Task: estimate the r²SCAN+rVV10 result for the (001) surface of Y4RhNi (C2/c) (7.6 Å film).
Answer: electron work function 3.3 eV

Q: What does HSE06 hybrid DFT give for GeIn$_2$Te (I-42d, no. 122)?
A: The mean atomic volume is 33 Å^3/atom.